First-principles data

Formula; System; Theory; Remark; Vertical level above valence band of amorphous Si3N4 (charge 0 to +1) [eV]; Relaxation energy after the vertical transition (charge 0 to +1) [eV]; Mass-weighted displacement ΔQ between the charge states (+1/0) [amu^½ Å]
extra H atom at an interstitial site near the amorphous Al₂O₃/amorphous Si₃N₄ interface; depth of 0.5 Å in amorphous Al₂O₃ from interface 2, 1 O neighbor(s) in charge state +1, 2 Al neighbor(s) in charge state -1; DFT-HSE06; "one site in one model; a metastable level; the H stays a proton, with its electrons on the stack's own atoms; its depth differs with its charge; this method missed its lab check; includes rebonding"; 0.81; 1.61; 7.9